Simulation summary

When SrMgAu2Ge2 in P-3m1 is calculated with TM (remark: doubtful: it includes the strain energy of another functional's geometry), the energy of formation is -0.49 eV/atom.
We ran DFT (r2SCAN) on cadmium replacing indium (site 2 of 3) in orthorhombic In3Ga2Al3As8 in #16 (1/6 substitution) and found that its substitution energy is 0.94 eV.